DFT-HSE06 predicts that rhombohedral Y₃Zn₂Al₇ (R3̄m) (remark: doubtful) has a density of electronic states g(E) within roughly 0.4 eV on either side of the Fermi level of 0.267 states/eV per atom. r²SCAN+SOC gives Sc_Nb (site 4 of 4) in cubic Nb₁₅Rh (Pm3̄m) (1 of 30 replaced) a density of electronic states g(E) within roughly 0.4 eV on either side of the Fermi level of 1.128 states/eV per atom. DFT-PBEsol gives V_Pd× in monoclinic Y₂PdGa (P2₁/m) (32-site supercell) a density of electronic states g(E) within roughly 0.4 eV on either side of the Fermi level of 0.724 states/eV per atom. DFT-r2SCAN predicts that V_Y× (next to 3 S and 3 Se) in rhombohedral Y₈CSe₃S₄ (R3̄m) (32-site supercell) has a mean outward NN displacement Δr around the defect of -0.018 Å and a greatest distance moved by any host atom of 0.073 Å. r²SCAN+SOC gives monoclinic Sc₄GeTe₄ (C2/m) a density of electronic states g(E) within roughly 0.4 eV on either side of the Fermi level of 0.133 states/eV per atom. DFT-PBEsol predicts that Au_Cu in tetragonal CaMgCu (P4/nmm) (25% Au-doped) has a density of electronic states g(E) within roughly 0.4 eV on either side of the Fermi level of 0.560 states/eV per atom. rVV10 gives V_Sb× (site 3 of 3) in triclinic ScSb₃Se₄Te₂ (P1) (30-site supercell) (remark: doubtful) a total spin moment ms of the cell of 0.442 μB and a highest spin magnetic moment among all atomic sites of 0.098 μB. TM gives V_Ni× (next to 2 Ir, 2 Ni and 6 Si) in monoclinic Ir₃Ni₅Si₈ (Cm) (32-site supercell) a density of electronic states g(E) within roughly 0.4 eV on either side of the Fermi level of 0.257 states/eV per atom.